a-InGaZnO (In:Ga:Zn = 2:1:3), O atom (bonded to 2 In and 1 Zn; 2.09 Å from the defect) at interstitial H (charge -1; as a hydroxyl; nearest metals Zn at 2.5 Å, Zn at 2.5 Å, Zn at 2.6 Å, In at 2.7 Å and In at 2.7 Å) | r²SCAN (remark: such values missed their lab check; a learned potential made the glass; metals trap two of the electrons, and in HSE06 such forms are almost never as stable as charge +1; includes a lasting rearrangement of the glass) | ¹⁷O NMR quadrupolar coupling parameter C_Q -5.86 MHz | electric field gradient asymmetry parameter 0.50
a-InZnO (In:Zn = 5:1), O atom (bonded to 4 In at 2.18 to 2.50 Å), quenched sample no. 2, free of defects | r2SCAN with semicore states (remark: such values missed their lab check; a learned potential made the glass) | ¹⁷O NMR quadrupolar coupling parameter C_Q 4.41 MHz